- ZnGa4As4S [Imm2]: DFT-r2SCAN bulk modulus B0 72 GPa
- Cd2TeS [I-42d]: DFT-r2SCAN bulk modulus B0 49 GPa